Calculated properties

With HSE06+D3(BJ), we obtain for a Se vacancy with added H near the interface of amorphous HfO2 on monolayer WSe2 (1.6 Å into the monolayer WSe2 from interface 1) (remark: one site in one model; the passivant doesn't stay bonded at the defect; its depth differs with its charge; not checked against measurements) a binding energy (positive if bound) relative to interstitial H 0.3 Å into the monolayer WSe2 (Fermi level at the VBM of monolayer WSe2) of -0.42 eV.
With LAK on r2SCAN geometries, we obtain for a hydroxyl's O at interstitial H (charge +1) in amorphous mixed oxide of indium, gallium and zinc in the atomic proportions 1:3:2 (remark: such values missed their lab check; a learned potential made the glass) a size of the quadrupole coupling C_Q of ¹⁷O (mean over the 3 sites where it's bonded to 1 In and 2 Zn) of 5.44 MHz.
Calculations on an O vacancy–NH complex near the amorphous SiO₂/amorphous InGaZnO₄ interface (model 2) (0.5 Å into the amorphous InGaZnO4 from interface 2) with HISS (remark: one site in one model; a metastable level in HSE06; the passivant doesn't stay bonded at the defect; the same calculation in HSE06 missed its lab check) yield a transition level above valence band of amorphous InGaZnO4 (+2/+1) of 1.72 eV and a transition level above valence band of amorphous InGaZnO4 (+1/0) of 1.53 eV.
With DD-PBE0, we obtain for nitrogen incorporated in place of oxygen in an amorphous In-Ga-O network (In-to-Ga ratio of 1 to 1) (at an O site originally bonded to Ga at 1.81 Å, In at 2.05 Å, In at 2.21 Å) (remark: a learned potential made the glass; not checked against measurements, and a related check on crystals missed; a single hole may be bound too weakly; one site in one model) a transition level below conduction band (+1/0) of 1.11 eV, a transition level below conduction band (0/-1) of 1.25 eV, a transition level above valence band (+1/0) of 2.42 eV and a transition level above valence band (0/-1) of 2.28 eV.
With DD-PBE0, we obtain for chlorine incorporated in place of oxygen in an amorphous Ga-Zn-O network (Ga-to-Zn ratio of 5 to 1) (at an O site originally bonded to Ga at 1.90 Å, Ga at 1.92 Å, Zn at 2.01 Å, Zn at 2.12 Å) (remark: a learned potential made the glass; not checked against measurements; one site in one model) a reaction energy of filling the O vacancy (negative if favourable) (from ½Cl2, charge 0 when empty and +1 when filled, Fermi level at the conduction band minimum) of -0.05 eV and a reaction energy of filling the O vacancy (negative if favourable) (from ½Cl2, charge +2 when empty and +1 when filled, Fermi level at the conduction band minimum) of -2.87 eV.
Calculations on RhGe (space group Pnma, #62) (r2SCAN structure, axes b < a < c) with r2SCAN + Boltzmann transport with a constant mean free path (remark: this method missed its lab check; so anisotropic that a polycrystal's value can lie far from the mean) yield an apparent carrier density from the size of the mean Hall coefficient at 295 K of 2.62 ×10²² cm⁻³ and a Hall mobility at 295 K per nm of mean free path of 1.70 cm²/(V s).
Calculations on dissociative ionization of gas-phase SnF₃(NH₂) by electron impact to give SnF₂(NH₂)⁺ + F + 2e⁻ with B2GP-PLYP-D3(BJ)//ωB97X-D3(BJ) (remark: not checked against measurements; a structure keeps a stray imaginary mode) yield a thermochemical threshold energy at 0 K of 13.41 eV.
With optB88-vdW//rev-vdW-DF2, we obtain for *CHNH₂ → *CHNH + *H on NiSi₂(111) (Si-terminated) (remark: not checked against measurements) a reaction energy (each species adsorbed separately) of -0.09 eV.
Calculations on an N vacancy near the interface of SiO2 on GaN(1-100) (4.4 Å into the GaN from interface 2, at a site bonded to 4 Ga) with TASK (remark: one site in one model; one charge is only metastable; the same calculation in HSE06 missed its lab check) yield a transition level above valence band of GaN (+3/+2) of -0.05 eV, a transition level above valence band of GaN (+3/+1) of -0.11 eV and a transition level above valence band of GaN (+2/+1) of -0.17 eV.
With transition-state theory on r2SCAN+rVV10, we obtain for the reaction H* + H* → H2(g) (recombinative desorption) at the two atoms of one dimer (Si-H and Ge-H) on Si(001) surface with a 2×1 surface unit cell and H termination (2.36 nm² cell) (remark: this method missed its lab check on barriers; a higher saddle may lie on the way; other bonds change too; the surface rearranged as it relaxed) a log10 of the rate constant of crossing the barrier in s⁻¹ (400 °C) of -3.2, a log10 of the rate constant of crossing the barrier in s⁻¹ (600 °C) of 0.7, a log10 of the rate constant of crossing the barrier in s⁻¹ (800 °C) of 3.1 and a log10 of the rate constant of crossing the barrier in s⁻¹ (1000 °C) of 4.7.
Calculations on SiN(CH₃)₂ on (110)-oriented tetragonal MoSi₂ with a mixed Mo/Si terminating layer with optB88-vdW//rev-vdW-DF2 (remark: the same calculation in rev-vdW-DF2 missed its lab check) yield a formation energy (against CH4(g), NH3(g), SiH4(g) and H2(g)) of 0.55 eV.
Calculations on an originally pristine β-phase Si₃N₄(101̄0) surface that has adsorbed 2.3 HF per square nanometer (1.32 nm² cell) with r2SCAN+rVV10 (remark: a rebuilt layer, which a real surface needn't reach; from a provisional projection) yield a mean H-N ICOHP (added H bonded to 1 N) of -8.61 eV and a mean H-N bond order ICOBI (added H bonded to 1 N) of 0.82.
With rev-vdW-DF2//r2SCAN+rVV10, we obtain for the removal of one surface atom as Ni(g) on (010) surface of NiSi (indexed in Pnma with b as the shortest axis), initially clean, following adsorption of 3.5 iodine atoms per nm² (1.13 nm² cell) (remark: not checked against measurements; a rebuilt layer, which a real surface needn't reach; an upper bound; the starting surface has a lower form) a removal energy (at the easiest site found, with any ligands taken from the surface) of 5.75 eV.
With scalar-relativistic MP2, we obtain for the manganese–barium neutral-atom pair in isolation (lowest electronic state found, relative to the separate atoms) (remark: not checked against measurements; less sure, as one determinant describes the pair poorly) an interaction energy (2.2 Å apart) of 3.121 eV.
Calculations on a surface Mo atom (bonded to 2 O and 10 Mo, and to C of the adsorbate; 1.1 Å below the adsorbate-free surface's top heavy atom; one of 2 alike) beside intact adsorbed tricarbonyl(2,3-dimethylbutadiene)ruthenium on Mo(110) surface with a 1/2 ML (2×1) oxygen overlayer in threefold sites (coverage 0.89 per nm²) with r2SCAN ΔSCF on r2SCAN+rVV10 geometries (remark: its lab check passed, but had no case like this; at best metastable, as a reacted form is lower) yield a core-level Mo 3d5/2 binding energy (from the Fermi level, calibrated to one measured line) of 228.16 eV, a core-level Mo 3d5/2 binding-energy shift (relative to the substrate's own line) of 0.26 eV, an initial-state part of the Mo 3d5/2 shift (relative to the substrate's own line) of 0.29 eV and a final-state (screening) part of the Mo 3d5/2 shift (relative to the substrate's own line) of -0.03 eV.
With r2SCAN+rVV10, we obtain for a Hf atom (in C6H18HfN3; bonded to 3 N, and to 2 N of the surface) of the adsorbed product of the step Hf(NMe2)4 → Hf(NMe2)3* + NMe2* on bare AlN(101̄0) surface (coverage 1.08 per nm²) (remark: the product may have lower forms) a shortest bond length Hf-N of 2.06 Å, a longest bond length Hf-N of 2.33 Å, a shortest bond length Hf-N (to the surface) of 2.14 Å, a longest bond length Hf-N (to the surface) of 2.20 Å and a height above the adsorbate-free surface's top heavy atom of 1.7 Å.
Calculations on N substituting for O, with extra H, close to the interface of amorphous Al₂O₃ with bixbyite-type In₂O₃(001) (0.1 Å into the bixbyite In2O3 from interface 1) with r2SCAN (remark: one site in one model; one charge is only metastable; the passivant doesn't stay bonded at the defect; the same calculation in HSE06 missed its lab check) yield a transition level above valence band of bixbyite In2O3 (+1/0) of -0.02 eV.
With HSE06-D3//r2SCAN+rVV10, we obtain for BMe3 adsorbed on bare Si(100), with buckled dimers (p(2×2)) (coverage 0.85 per nm², reacted: split into BC2H6 (on Si) and CH3 (on Si), 1 B-C bond opened) (remark: the same calculation in r2SCAN+rVV10 missed its lab check; other products may be lower) a reactive adsorption energy from the gas (negative if exothermic) of -2.19 eV.
Calculations on tetragonal (P42/nmc) Hf0.5Zr0.5O2 with La on 6.25% of the cation sites and compensating vacancies on 1.56% of the O sites (clamped to the polar phase's (111) plane at -2% biaxial strain, in its own lowest orientation, one quasi-random Hf15Zr15La2O63 cell) with r2SCAN+rVV10 (remark: the tetragonal cell is distorted, and is tetragonal only on average) yield a density of 8.109 g/cm³ and an effective polar phonon frequency of 269 cm-1.
Calculations on cubic SiC (3C, F-43m) doped with 4.5×10²⁰ cm⁻³ Sb (0.926% of the Si sites) (periodic array of neutral dopants, at the undoped r2SCAN lattice, no spin-orbit coupling) with TASK on r2SCAN geometries (remark: the same calculation in HSE06 missed its lab check) yield a calculated change in the band gap (undoped host with as many electrons in jellium) of -0.014 eV, an optical effective mass (undoped host with as many electrons in jellium) of 0.308 m_e and a unscreened plasma energy (undoped host with as many electrons in jellium) of 1.42 eV.
With r2SCAN on HSE06 geometries, we obtain for molybdenum incorporated on the hafnium sublattice in monoclinic HfO₂ (charge 0, spin 1, about C1 symmetry, nucleus: Mo with 7 O at 2.01 to 2.19 Å, part of the defect and with the most spin) (remark: not checked against measurements; the sign means little, as η is near 1) a quadrupole coupling eQVzz/h of ⁹⁵Mo of -3.81 MHz.
With PBE0-D3(BJ), we obtain for the gas-phase reaction Ti(NMe2)(OMe)3 → TiH(OMe)3 + MeN=CH2 (remark: not checked against measurements; the saddle lies below the separated products) an activation enthalpy at 298 K (one step) of 194.9 kJ/mol and an activation entropy at 298 K and 1 bar (one step) of -20 J/(mol K).
With RPBE on rescaled r2SCAN geometries, we obtain for an isolated [100] wire in vacuum, 0.93 nm in diameter, of RuSi (space group Pm3̄m, #221) (16 atoms per repeat, as Ru8Si8) (remark: functionals differ widely on its moments; its moments gain little, and may vanish with more k-points) a density of states at the Fermi level of 0.802 states/(eV atom).
Calculations on trimethylaluminium adsorbed on a full inhibitor layer of butanethiol (bound by BuSH → C4H9S* + ½ H2; 6.1 per nm²), less one molecule per cell, on bare Cu(111) (1.48 nm² cell, gas at 10 Pa) with transition-state theory on optB88-vdW//r2SCAN+rVV10 (remark: not checked against measurements; with estimated vibrations) yield a log10 of the equilibrium fractional coverage by the intact molecule, ignoring reactions (250 °C) of -7.6.